Computed values

Cs3Pr2PmS6 (space group C2/m, No. 12), Zr-on-Pr substitution (Zr(Pr)), Δμ at the growth limit of lowest defect ΔH_f by r²SCAN+rVV10 with HSE06 band edges (remark: further charges may be stable) → energy of defect formation with the Fermi level at the gap centre -0.44 eV
BaAu5 (space group P6/mmm, No. 191), (0001) surface, terminated by a half-occupied layer of Au over BaAu2 by r²SCAN → γ_surf 0.92 J/m²
AgInTeSe (space group Cc, No. 9), (010) surface, terminated by Ag over InTeSe, from the bulk band edges by r²SCAN+rVV10 → CBM depth below vacuum 4.92 eV
Sc2PdCu (space group P4/mmm, No. 123), (001) surface, terminated by a half-occupied layer of Pd over Sc by r²SCAN → Pd surface-atom displacement along the outward normal, referenced to the slab center -0.33 Å